Calculated properties

r2SCAN+rVV10 predicts that LaZnInTe3 (P21/m) has a V/N of 34.6 Å3/atom.

r2SCAN+rVV10 predicts that U2MnK3Se6 (C2/m) has an electron occupation of the 3p subshell per potassium atom of 6.0, a barycentre of the filled part of the K 3p band referenced to the valence band edge E_v of -14.64 eV, an electron occupation of the 3d subshell per manganese atom of 5.3, a barycentre of the filled part of the Mn 3d band referenced to the valence band edge E_v of -3.84 eV, an electron occupation of the 6d subshell per uranium atom of 2.2 and an electron occupation of the 5f subshell per uranium atom of 3.0.